When the gas-phase dissociative ionization e⁻ + nPr → CH3CH2CH + H⁺ + 2 e⁻ (parent molecule: propyl radical) is calculated with CCSD(T)//ωB97X-D3(BJ) (remark: not checked against measurements; a ground state's spin is unsure), the Eth (thermochemical, 0 K) is 18.19 eV.

When an extra Zn atom in hydrogenated amorphous silicon carbonitride (SiCN:H) with 21% H (charge +2, Fermi level at mid-gap, mean over cells' lowest sites) is calculated with DD-PBE0 on r2SCAN geometries (remark: not checked against measurements; the glass is a bond-switching model; the guest binds to a flaw of the glass in some cells; the glass settled further in some cells), the dissolution energy with respect to a free Zn atom is 0.38 eV.

When the aqueous half-reaction [MoO3Cl]⁻ + H2O + e⁻ ⇌ [MoO2Cl(OH)2]²⁻ is calculated with r2SCAN-D4/SMD//B3LYP-D4 with no outer waters and a literature proton hydration energy (remark: the same calculation in ωB97M-V/SMD missed its lab check; the method's mean absolute error on like measurements is 0.26 V), the standard reduction potential E° versus the standard hydrogen electrode is -1.24 V.

We ran ωB97M-V without VV10//ωB97X-D3(BJ) on gaseous AlMeBr (name: bromo(methyl)aluminium) (remark: not checked against measurements) and found that its mean static electronic polarisability is 10.9 Å³.

When PdAl2 (Fm-3m) (averaged over orientations, single crystal with fully diffuse surfaces) is calculated with RPBE + a Boltzmann size-effect model (remark: not checked against measurements; its bulk resistivity comes from a calculation that missed its lab check), the 295 K resistivity of a square nanowire, 5 nm × 5 nm cross-section is 22.4 micro-ohm cm, the 295 K resistivity of a square nanowire, 10 nm × 10 nm cross-section is 14.5 micro-ohm cm, the 295 K resistivity of a square nanowire, 20 nm × 20 nm cross-section is 10.5 micro-ohm cm and the 295 K resistivity of a square nanowire, 50 nm × 50 nm cross-section is 8.13 micro-ohm cm.

We ran HSE06-D3(BJ)//r2SCAN+rVV10 on the reaction Mo(CO)6 → Mo(CO)5* + CO at a full inhibitor layer of (dimethylamino)dimethyl(octyl)silane (bound by SiMe2(nOct)(NMe2) + H* → SiC10H23* + C2H7N; 2.7 per nm²) on amorphous Al2O3 with 7.2 OH/nm² (1.11 nm² cell) (remark: not checked against measurements; from a constrained structure, not a true saddle; one patch of a glass that a learned potential made; the slab has a lower form) and found that its apparent activation energy relative to the separated reactants is 5.96 eV and its reaction barrier from the adsorbed state is 6.79 eV.

We ran r2SCAN on a Ga atom (bonded to 4 O; 3.64 Å from the defect) at interstitial H (charge +1; as a hydroxyl; nearest metals Ga at 2.5 Å, Zn at 2.6 Å, Zn at 2.6 Å, Zn at 2.7 Å and Zn at 2.7 Å) in amorphous 1:3:2 indium-gallium-zinc oxide (remark: such values missed their lab check; a learned potential made the glass) and found that its ⁷¹Ga quadrupolar coupling constant C_Q is 12.4 MHz and its EFG asymmetry parameter η is 0.72.

When an H atom (neighbours Zn at 1.66 Å (which has 3 O), In at 2.18 Å (5 O); nearest O at 2.35 and 2.47 Å) with the most spin in its sphere at interstitial H (charge 0; as H on metal; nearest metals Zn at 1.7 Å, In at 2.2 Å, Zn at 2.3 Å, Zn at 2.7 Å and In at 3.2 Å) in amorphous In-Zn oxide (In:Zn = 1:2) is calculated with LAK on r2SCAN geometries (remark: a learned potential made the glass; the structure isn't a minimum in HSE06; this form is never the stable one in HSE06), the ¹H Fermi contact hyperfine coupling is 745 MHz, the principal hyperfine parameter Aii of ¹H (smallest in magnitude) is 743 MHz, the ¹H hyperfine interaction along the principal axis of second-strongest coupling is 744 MHz and the principal ¹H hyperfine coupling constant of greatest magnitude is 747 MHz.